Calculated properties

Within r2SCAN+U, SnMoF6 (space group C2/m) is found to have an electrons per atom (filled shells, Sn 5s) of 1.9, a band centre from the valence band top (filled shells, Sn 5s) of -3.42 eV, an electrons per atom (filled shells, Sn 5p) of 0.6, a band centre from the valence band top (filled shells, Sn 5p) of -5.51 eV, an electrons per atom (filled shells, Mo 4d) of 3.4 and a band centre from the valence band top (filled shells, Mo 4d) of -4.07 eV.
monoclinic Ga2Zn2Au3 (space group #12) was studied in DFT-r2SCAN, where its electrons per atom (filled shells, Ga 4p) equals 2.4 and its band centre from the Fermi level (filled shells, Ga 4p) equals -4.09 eV.